DFT results

According to LDA, bismuth selenide (Bi3Se4) [R-3m] has a density of electronic states g(E) within roughly 0.4 eV on either side of the Fermi level of 0.378 states/eV per atom.
At the GGA-PBEsol level, a neutral Ni monovacancy (VNi) (next to 8 Ni and 4 Ta) in Ta-Ni-In compound TaNi6In [P4/mmm] (supercell of 32 atoms) (remark: doubtful: the average over energy may be far from the value at the Fermi level itself, and can even change the other way) shows a density of electronic states g(E) within roughly 0.4 eV on either side of the Fermi level of 0.445 states/eV per atom.
At the mBEEF level, the (010) facet of Al5P3As2 [Cm] (3.9 Å slab) shows an ionisation energy of 6.35 eV.
According to GGA-PBEsol, niobium tungsten molybdenum carbide (Nb2WMoC4) [P3m1] has a cell volume per atom of 10.7 Å³ per atom.
At the LDA+SOC level, calcium silver sulfide (CaAg2S2) [P-3m1] shows a ΔEf of -0.98 eV per atom.
According to HSE06, neutral interstitial H (H_i) in Pb8S5Se3 [P-1] (supercell of 32 atoms) has a calculated maximum gap around the Fermi energy of 0.613 eV and a calculated energy separation between the highest filled and lowest empty states of 0.000 eV.
According to HSE06, the (11-20) facet of Sr-Rh-Ag compound Sr6Rh2Ag [P-31m] (3.7 Å slab) has a density of electronic states g(E) within roughly 0.2 eV on either side of the Fermi level of 0.592 states/eV per atom.
At the r²SCAN level, the Pd-Cu-Ag compound PdCu5Ag3 [Imm2] shows a ρ of 9.932 g/cm³, an avg. NN distance rNN of 2.608 angstrom, a lattice parameter a of 3.633 angstrom, a lattice constant b of 8.229 angstrom, a unit-cell edge length c of 8.364 angstrom and an average distance from Cu to its 12 nearest neighbors of 2.691 angstrom.
According to mBEEF, the (11-20) surface of NiAl5 [P-3m1] (8.4 Å film) (remark: doubtful: it includes the strain energy of another functional's geometry) has a surface formation energy of 1.23 J m-2.
At the LDA level, neutral Si on the Au site (SiAu) in strontium gold silicide (SrAuSi) [P6_3/mmc] (supercell of 24 atoms) (remark: doubtful) shows a density of electronic states g(E) within roughly 0.4 eV on either side of the Fermi level of 0.443 states/eV per atom.
According to SOGGA, the La-Ir-Al compound LaIr2Al3 [Cmcm] has a density of electronic states g(E) within roughly 0.4 eV on either side of the Fermi level of 0.473 states/eV per atom.
According to r2SCAN+rVV10, the (110) facet of V-Mo compound VMo [Pm-3m] (8.6 Å slab) has a calculated energy gap of 0.00 eV.
According to EAM (force field), the Ti-Ta-Fe compound Ti4TaFe5 [P4/mmm] has a cell volume per atom of 14.0 Å³ per atom.
At the GGA-PBEsol level, neutral interstitial He (He_i) in Ta-Nb-Au compound Ta3Nb2Au [P4/mmm] (supercell size: 24 atoms, reference: pure elements) shows an E_f of 3.22 eV.
According to HISS, zirconium molybdenum boride (ZrMo2B4) [C2/m] has a density of electronic states g(E) within roughly 0.4 eV on either side of the Fermi level of 0.251 states/eV per atom.
At the GGA-PBEsol level, the (001) facet of Sc2NO [C2/c] (11.1 Å slab) (remark: doubtful: the cell isn't fully relaxed) shows a surface formation energy of 1.38 J m-2.